Task: estimate the r2SCAN+rVV10 result for orthorhombic TlI7 (Pbam, orthorhombic).
Answer: ΔEf -0.17 eV/atom

Task: estimate the DFT-PBE result for Mg2MnH7 (Fmm2).
Answer: ΔEf -0.18 eV/atom

Task: estimate the r2SCAN+U result for monoclinic Cu4CrF15 (C2/c, monoclinic).
Answer: ΔEf -1.96 eV/atom

Q: What does DFT (r2SCAN) give for monoclinic Sr3Cd2As4 (C2/m, monoclinic)?
A: The ΔEf is -1.00 eV/atom.

Task: estimate the DFT (r2SCAN) result for cubic LiNbIrSn (F-43m, cubic).
Answer: ΔEf -0.39 eV/atom

Task: estimate the DFT (r2SCAN) result for hexagonal KBeNbO4 (P63, hexagonal).
Answer: ΔEf -2.73 eV/atom

Task: estimate the DFT-PBE result for monoclinic Li2CoGeO4 (Pc, monoclinic).
Answer: ΔEf -1.65 eV/atom

Task: estimate the DFT (r2SCAN) result for orthorhombic K2P4O11 (Pba2, orthorhombic).
Answer: ΔEf -2.31 eV/atom

Task: estimate the DFT (r2SCAN) result for cubic KPaO3 (Pm-3m, cubic).
Answer: ΔEf -3.37 eV/atom

Task: estimate the r2SCAN+U result for ferberite (ferrous tungstate).
Answer: ΔEf -2.04 eV/atom
In the lab, FeWO4 (P2/c) shows a formation enthalpy of -276 kcal/mol (298 K).

Task: estimate the DFT (r2SCAN) result for HfZrAs4 (P21/m).
Answer: ΔEf -0.90 eV/atom

Task: estimate the r2SCAN+U result for NiTaO4 (P21/c).
Answer: ΔEf -2.19 eV/atom